DFT results

* wurtzite GaN [P63mc], Li on Ga's site next to Mn on Ga's site, charge -2, spin 2, about Cs symmetry, nucleus: Ga with 4 N at 1.89 to 1.96 Å, 3.15 Å from the atom with the most spin, mean of 2 alike: PBEsol on HSE06 geometries (remark: the isotropic part lacks core polarization) isotropic ⁶⁹Ga hyperfine coupling a 40.8 MHz, axial ⁶⁹Ga hyperfine coupling b (A∥ = a + 2b) 2.03 MHz
* beta-gallium sesquioxide, Re_Ga center, charge +2, spin 1, on the Ga site with 6 O at a mean 2.00 Å, about C1 symmetry, nucleus: Ga with 4 O at 1.82 to 1.87 Å, 3.4 Å from the atom with the most spin: r2SCAN on HSE06 geometries (remark: the isotropic part lacks core polarization; in a test radical the isotropic part was over 25% off the all-electron value) isotropic ⁶⁹Ga hyperfine coupling a 32.2 MHz, axial ⁶⁹Ga hyperfine coupling b (A∥ = a + 2b) 1.94 MHz